Calculated properties

1. TeSe in #139: r2SCAN+rVV10 (remark: metallic, and in good metals electrons carry most of the heat) bulk over shear modulus 3.29, longitudinal sound speed 3.74 km/s, transverse sound speed 1.74 km/s, mean sound speed 1.96 km/s, Debye temperature 194 K, minimum lattice thermal conductivity 0.44 W/(m K)